Calculated properties

According to r2SCAN+D3(BJ), a sheet of Nb5Se2 [I4/mmm] (2 layers) has a DOS within ~0.2 eV of EF of 0.701 states/eV per atom.
According to HSE, a (110)-oriented surface of ScNiAl4 [P2_1/m] (11.4 Å film) has an electron work function of 4.09 eV.
According to r²SCAN, Sn_Pt in Cr3Si-type Mo3Pt (1 in 8) has a ΔE_sub of 0.69 eV.
At the rVV10 level, Br_Se (site 4 of 4) in ordered PtS0.2Se0.8Te [P3m1] (1 in 12) shows a ΔE_sub of -0.05 eV.
At the r2SCAN+D3(BJ) level, Zr substituting for In in zinc-blende InSb [F-43m] (1 in 16) (remark: doubtful) shows a ΔE_sub of 0.86 eV.
At the r²SCAN level, Au5Ag2 [C2/c] shows an atomic volume of 17.5 Å3/atom.
At the rev-vdW-DF2 level, ordered Ga0.5Al0.5Bi [R3m] (remark: doubtful: it includes the strain energy of another functional's geometry) shows a formation energy from the elements of 0.05 eV per atom.
At the GGA-PBEsol level, Zn_Ni in AuNiBi [F-43m] (1 in 8) (remark: doubtful) shows a DOS within ~0.4 eV of EF of 0.492 states/eV per atom.
At the HSE level, a neutral Nb interstitial in Lu2AlNbO7 [Cm] (33-atom cell) shows a computed widest gap in the density of states around EF of 3.344 eV, a computed energy separation between the highest filled and lowest empty states of 1.783 eV, a total spin moment per cell of 1 Bohr magnetons and a maximum local spin moment of 0.403 Bohr magnetons.
According to HSE, a (0001)-oriented surface of MnFe3 [P6_3/mmc] (7.8 Å film) has a DOS within ~0.2 eV of EF of 0.481 states/eV per atom, a DOS spin polarization near EF of -56.19 % and a maximum local spin moment of 4.255 Bohr magnetons.
According to r2SCAN+SOC, Bi_Sc in CrB-type ScSi [Cmcm] (12.5% Bi) has a DOS within ~0.4 eV of EF of 0.480 states/eV per atom.
According to HISS, RaBiO2I [Cmcm] has a computed minimum direct band gap of 4.542 eV.